Q: What does PBEsol on r2SCAN geometries give for interstitial H (1.8 Å into the monoclinic HfO2(001) from the electrode's outer plane; nearest its centre are H at 0.0 Å, Ti at 2.0 Å and Hf at 2.1 Å) in a stack of Ti3AlC(001)/m-HfO2(001)/Ti3AlC(001) stack (remark: atoms' shifts narrowly missed their lab check; one small model of the interface; the stack's own moments are left out)?
A: The defect-induced Ti 2p BE shift in the initial-state approximation (one atom, 2.0 Å from the defect center) is 0.11 eV, the defect-induced initial-state Hf 4f binding-energy shift averaged over 2 atoms 2.1 Å from the defect center is 0.01 eV, the defect-induced O 1s BE shift in the initial-state approximation (one atom, 2.4 Å from the defect center) is 0.27 eV, the defect-induced O 1s BE shift in the initial-state approximation (one atom, 2.5 Å from the defect center) is -0.09 eV, the initial-state O 1s BE shift due to the defect for the atom with the lower of 2 distinct values 2.7 Å from its center is -0.05 eV and the defect-induced O 1s BE shift without final-state effects (one atom 2.7 Å from the defect center, higher signed value of the 2 site types there) is 0.07 eV.